DFT results

Task: estimate the DFT-r2SCAN result for C4Cr2MoTa in Pmm2 (uniaxially strained by +0.75% along [010]).
Answer: volume 10 Å³ per atom

Task: estimate the DFT-HSE06 result for BaIrO6Pt in P312 (under biaxial strain of -0.5% in the (0001) plane).
Answer: volume 15 Å³ per atom

Q: What does DFT-PBEsol give for rhombohedral CdO3Sn (uniaxially strained by -1.2% along [1-100])?
A: The energy relative to the unstrained cell is 0.980 meV/atom and the uniaxial stress, positive in tension is -2.003 GPa.

Task: estimate the DFT-PBEsol result for URhAl in P-62m (+2.25% uniaxial strain along [0001], other dimensions held).
Answer: mean distance to the nearest neighbour 2.709 Å, shortest distance from Al to its first shell of neighbours 2.628 Å and longest distance from Al to its first shell of neighbours 3.263 Å

Q: What does DFT-HSE06 give for MnSe4W in P2/c?
A: The calculated band gap is 0.0 eV.

Task: estimate the DFT-r2SCAN result for Al2InP3 in C2/m (P = 1 GPa).
Answer: calculated smallest direct gap 0.896 eV

Q: What does DFT-PBEsol give for AlNiPdTi in P-6m2?
A: The volume is 14 Å³ per atom.

Q: What does PET-MAD-S 1.6 (machine-learned potential) give for Zn3Sn3Se2Te4 in C2/m (remark: doubtful: it relaxed to a cell whose proportions differ from the given one's by over 8%)?
A: The volume is 28 Å³ per atom.

Q: What does WC give for zinc-blende HgSe (shear strain of +3% between the [001] and [110] directions)?
A: The energy relative to the unstrained cell is 1.597 meV/atom and the shear stress is 0.604 GPa.

Q: What does MEAM (force field) give for Fe2Pt7 in P-31m (uniaxially strained by +1.5% along [0001])?
A: The energy relative to the unstrained cell is 2.363 meV/atom and the uniaxial stress, positive in tension is 3.480 GPa.

Task: estimate the rVV10 result for STaTe3Zr in P3m1.
Answer: energy of formation -0.7 eV per atom

Q: What does TPSS give for AlGaNb2O8 in Cm (remark: doubtful: it includes the strain energy of another functional's geometry)?
A: The energy of formation is -2.6 eV per atom.

Q: What does vdW-DF3-opt1 give for Au4Bi4Cu in I-42m (P = 4 GPa)?
A: The density of states within about 0.2 eV of the Fermi level is 0.455 states/eV per atom.

Q: What does DFT-HSE06 give for HfVO4 in C2/m (+0.8% biaxial strain in the (001) plane)?
A: The volume is 13 Å³ per atom.

Q: What does DFT-HSE06 give for Cr3Fe in Pm-3n (remark: doubtful; without LO-TO splitting)?
A: The top optical phonon is 314 cm⁻¹.

Q: What does DFT-PBEsol give for MnFePtNi5 in Amm2 (remark: without LO-TO splitting)?
A: The top optical phonon is 284 cm⁻¹.